Simulation summary

Q: What does SOGGA give for AlZrZn2 intermetallic (space group P4/mmm)?
A: The volume is 16.2 Å³/atom.